Simulation summary

r2SCAN run on CsCu3O4 (space group P4/mmm) finished: calculated density = 4.46 g cm⁻³, cohesive energy of the solid = 3.88 eV atom⁻¹
r²SCAN+U run on CaNi₂O₄ (space group I4₁/a, no. 88) finished: calculated density = 4.63 g cm⁻³